- hexagonal Ni6Ge2P (space group P-62m): DFT-PBEsol length of lattice vector a 6.099 Å, c-axis lattice parameter 3.173 Å, crystal density 8.581 g cm⁻³, mean nearest-neighbor separation 2.280 Å, d_min(P–first shell) 2.209 Å, distance from phosphorus to the furthest atom in its first coordination sphere 2.346 Å
- rhombohedral CoNiO2 (space group R-3m), biaxial ε∥ = -1.2%, (0001) plane: DFT-PBE mean atomic volume 9.2 Å³/atom
- ZrS2, 2D form, biaxial in-plane strain ε = +2%: DFT-r2SCAN (remark: without LO-TO splitting) highest optical phonon frequency at Γ 331 cm⁻¹
- Si3C5, 2D form, biaxial in-plane strain ε = +1.6%: DFT (LDA) calculated lowest direct band-gap energy E_dir 1.404 eV
- tetragonal MnFe6Pt (space group P4/mmm): PET-OMat-S (machine-learned potential) shear modulus (VRH average) 52.61 GPa, VRH Young's modulus 131.9 GPa, elastic stiffness coefficient c11 184.5 GPa, elastic stiffness coefficient c12 8.39 GPa, elastic stiffness coefficient c13 79.55 GPa, elastic stiffness coefficient c33 101.2 GPa
- cubic Ti (space group Fm-3m): DFT-PBE density of states within about 0.2 eV of the Fermi energy 1.725 states/eV per atom, Fermi-surface average of vF 3.371 10⁵ m/s, shear modulus (VRH average) 37.47 GPa, VRH Young's modulus 100.8 GPa, elastic stiffness coefficient c11 133.4 GPa, elastic stiffness coefficient c12 95.30 GPa [expt.: Ti (P63/mmc): shear modulus = 45 GPa (298 K, annealed); Ti (α (hcp), P63/mmc): Young's modulus = 107 GPa (298 K)]
- rhombohedral AlBN2 (space group R3m), +2% (0001) biaxial strain, out-of-plane dimension fixed: SevenNet-l3i5 (machine-learned potential) elastic strain energy 11.80 meV atom⁻¹, ⟨σ∥⟩ (tension positive) 10.77 GPa
- Sm-type Li: PET-MAD-S 1.6 (machine-learned potential) frequency of the lowest Γ-point optical mode (negative values denote imaginary frequencies) 111.8 cm⁻¹
- rhombohedral Li2CuMn3O8 (space group R-3m): PBE+U heat of formation -1.86 eV atom⁻¹
- Mg2SnGeO6 (space group R3): rigid-ion Morse (force field) bulk elastic modulus 165 GPa
- orthorhombic Sc2InN3 (space group Immm), shear strain of +6.75% between the [100] and [010] directions: PET-OMAD-S (machine-learned potential) (remark: without LO-TO splitting) highest optical phonon frequency at Γ 549 cm⁻¹
- monoclinic ordered Mg0.6Zn0.4O (space group C2/m), under uniaxial strain of -1.5% in the [001] direction: DFT-PBEsol length of lattice vector a 9.932 Å, cell length b 3.008 Å, c-axis lattice parameter 7.219 Å, crystal density 4.998 g cm⁻³, mean nearest-neighbor separation 2.101 Å, d_min(O–first shell) 2.085 Å
- PtMoSe2Te2 (space group P3m1): rev-vdW-DF2 mean atomic volume 23.3 Å³/atom
- MgZnO2 (space group P3m1), -0.8% uniaxial strain along [0001]: DFT-PBE hole effective mass (harmonic mean over directions) 0.980 m_e, elastic strain energy 0.315 meV atom⁻¹, uniaxial stress (tension positive) -0.913 GPa
- tetragonal ZrSiO4 (space group P-42_1m): DFT-PBEsol calculated lowest direct band-gap energy E_dir 2.647 eV
- TaNb4N5 (space group R-3m): PET-OMAD-S (machine-learned potential) bulk elastic modulus 337 GPa